Simulation summary

1. LaGa3O6 [Pc]: DFT-HSE06 calculated band gap Eg 3.96 eV
2. monoclinic Cr2MoRh6Pt3 [C2/m]: PBEsol+DMFT calculated band gap Eg 0.00 eV